When Al2PAs [R3m] is calculated with DFT (PBE), the calculated Eg (direct) is 2.228 eV.
When CdZn5S3Se3 [Cm, No. 8] ((001)-plane biaxial strain: -1.5%, cell clamped out of plane) is calculated with DFT (PBE), the calculated Eg (direct) is 1.543 eV.
When SnSi4C5 [I-4m2, No. 119] ((001) biaxial strain, ε = +1.5%) is calculated with DFT (LDA), the calculated Eg (direct) is 1.153 eV.
We ran DFT (r2SCAN) on LuGaO3 [C2/m, No. 12] and found that its calculated Eg (direct) is 3.976 eV.